Simulation summary

When AuInZr (space group F-43m, No. 216) ((111) biaxial strain, ε = -0.75%) is calculated with DFT (r2SCAN), the atomic volume is 22.4 Å3/atom.